{"compound": "Na5V2N5", "space_group": "C2/m", "method": "r2SCAN", "minimum V–N interatomic distance [Å]": 1.70, "minimum Na–N interatomic distance [Å]": 2.40}
{"compound": "CaCu2F9", "space_group": "P321", "method": "r2SCAN", "minimum Cu–F interatomic distance [Å]": 1.82, "minimum Ca–F interatomic distance [Å]": 2.25}
{"compound": "K3La3ZrO8", "space_group": "R-3m", "method": "r2SCAN", "minimum Zr–O interatomic distance [Å]": 2.15, "minimum La–O interatomic distance [Å]": 2.40, "minimum K–O interatomic distance [Å]": 2.83}
{"compound": "Sr2CuAtO6", "space_group": "I4/m", "method": "r²SCAN+U", "minimum Cu–O interatomic distance [Å]": 1.98, "minimum At–O interatomic distance [Å]": 2.06, "minimum Sr–O interatomic distance [Å]": 2.65}
{"compound": "ZrNiGe", "space_group": "P63mc", "method": "r2SCAN", "minimum Ni–Ge interatomic distance [Å]": 2.45, "minimum Zr–Ni interatomic distance [Å]": 2.60}
{"compound": "AgNi2I6", "space_group": "P-31m", "method": "r²SCAN+U+rVV10", "minimum Ni–I interatomic distance [Å]": 2.76, "minimum Ag–I interatomic distance [Å]": 2.91}
{"compound": "ScPaV2O8", "space_group": "I-4", "method": "r2SCAN", "minimum V–O interatomic distance [Å]": 1.80, "minimum Sc–O interatomic distance [Å]": 2.19, "minimum Pa–O interatomic distance [Å]": 2.23}
{"compound": "Mg4PdPt2Au", "space_group": "R-3m", "method": "r2SCAN", "minimum Mg–Pt interatomic distance [Å]": 2.71, "minimum Mg–Pd interatomic distance [Å]": 2.72, "minimum Mg–Au interatomic distance [Å]": 2.76}
{"compound": "Ce2AsI2", "space_group": "P-3m1", "method": "r²SCAN+rVV10", "minimum Ce–As interatomic distance [Å]": 2.99, "minimum Ce–I interatomic distance [Å]": 3.25}
{"compound": "C12H12AgK5N2O22S4", "space_group": "P-1", "method": "r²SCAN+rVV10", "minimum Ag–O interatomic distance [Å]": 2.26, "minimum K–O interatomic distance [Å]": 2.64}
{"compound": "ScZrCoSi2", "space_group": "C2/m", "method": "r2SCAN", "minimum Co–Si interatomic distance [Å]": 2.25, "minimum Sc–Si interatomic distance [Å]": 2.70, "minimum Zr–Si interatomic distance [Å]": 2.74}
{"compound": "Ta2MnPd9", "space_group": "P4/mmm", "method": "r2SCAN", "minimum Ta–Pd interatomic distance [Å]": 2.68, "minimum Pd–Pd interatomic distance [Å]": 2.75, "minimum Mn–Pd interatomic distance [Å]": 2.78}
{"compound": "ordered Mg2In0.5Ga0.5", "space_group": "C2/m", "method": "r2SCAN", "minimum Mg–Ga interatomic distance [Å]": 2.97, "minimum Mg–Mg interatomic distance [Å]": 2.99, "minimum Mg–In interatomic distance [Å]": 3.09}
{"compound": "Yb2O2(CO3)", "space_group": "Cmcm", "method": "r2SCAN", "minimum C–O interatomic distance [Å]": 1.27, "minimum Yb–O interatomic distance [Å]": 2.22}
{"compound": "CaPdGe", "space_group": "Imm2", "method": "r2SCAN", "minimum Pd–Ge interatomic distance [Å]": 2.56, "minimum Ca–Ge interatomic distance [Å]": 3.04, "minimum Ca–Pd interatomic distance [Å]": 3.04}
{"compound": "ordered Sr0.5Ca1.5Si", "space_group": "Pmc21", "method": "r2SCAN", "minimum Ca–Si interatomic distance [Å]": 2.97, "minimum Sr–Si interatomic distance [Å]": 3.23}
{"compound": "BaLaPtTe3", "space_group": "Cmcm", "method": "r²SCAN+rVV10", "minimum Pt–Te interatomic distance [Å]": 2.66, "minimum La–Te interatomic distance [Å]": 3.12, "minimum Ba–Te interatomic distance [Å]": 3.44}
{"compound": "C14H18Cl2N2Pd", "space_group": "P-1", "method": "r²SCAN+rVV10", "minimum H–C interatomic distance [Å]": 1.08, "minimum N–C interatomic distance [Å]": 1.35, "minimum N–Pd interatomic distance [Å]": 2.04, "minimum Pd–Cl interatomic distance [Å]": 2.33}
{"compound": "LiSr2Nb3O10", "space_group": "C2", "method": "r2SCAN", "minimum Nb–O interatomic distance [Å]": 1.76, "minimum Li–O interatomic distance [Å]": 2.12, "minimum Sr–O interatomic distance [Å]": 2.60}
{"compound": "BaIn3Bi2", "space_group": "C2/m", "method": "r²SCAN+rVV10", "minimum In–In interatomic distance [Å]": 2.91, "minimum In–Bi interatomic distance [Å]": 3.03, "minimum Ba–In interatomic distance [Å]": 3.56}
{"compound": "Sr2NiPdAs4", "space_group": "Amm2", "method": "r2SCAN", "minimum Ni–As interatomic distance [Å]": 2.37, "minimum Pd–As interatomic distance [Å]": 2.51, "minimum Sr–As interatomic distance [Å]": 3.22}
{"compound": "Hf2FePdSb2", "space_group": "I-42d", "method": "r2SCAN", "minimum Fe–Sb interatomic distance [Å]": 2.62, "minimum Hf–Fe interatomic distance [Å]": 2.64, "minimum Hf–Pd interatomic distance [Å]": 2.72}
{"compound": "SmYGeI2", "space_group": "P3m1", "method": "r²SCAN+rVV10", "minimum Y–Ge interatomic distance [Å]": 2.90, "minimum Sm–Ge interatomic distance [Å]": 2.93, "minimum Y–I interatomic distance [Å]": 3.15, "minimum Sm–I interatomic distance [Å]": 3.20}
{"compound": "Ca2Ag3AuGa4", "space_group": "P-4m2", "method": "r2SCAN", "minimum Ag–Ga interatomic distance [Å]": 2.53, "minimum Au–Ga interatomic distance [Å]": 2.60, "minimum Ca–Ag interatomic distance [Å]": 3.29}